Computed values

We ran DFT (r2SCAN) on InAl2As3 (Imm2) (+1% uniaxial strain along [001]) and found that its effective mass of electrons is 0.10 m₀.
When TaNO (C2/m) is calculated with DFT (PBEsol), the effective mass of electrons is 1.17 m₀.
We ran DFT (PBEsol) on KTlI2 (R-3m, rhombohedral) (at p = 2 GPa) and found that its effective mass of electrons is 0.35 m₀.
We ran DFT (PBEsol) on Zn2TeSO8 (P-4m2) and found that its effective mass of electrons is 0.48 m₀.
When TeO3 (R-3c) (-1.6% uniaxial strain along [0001]) is calculated with DFT (r2SCAN), the effective mass of electrons is 0.54 m₀.
When C5H4N2O2 (P2_1/m, monoclinic) (at p = 3 GPa) is calculated with rVV10 (remark: doubtful), the effective mass of electrons is 2.88 m₀.
We ran mBEEF on Mg2TaN3 (C2/c) (-0.75% uniaxial strain along [010]) and found that its effective mass of electrons is 0.64 m₀.
We ran DFT (PBEsol) on CaZn2O3 (Pmmn) and found that its effective mass of electrons is 0.29 m₀.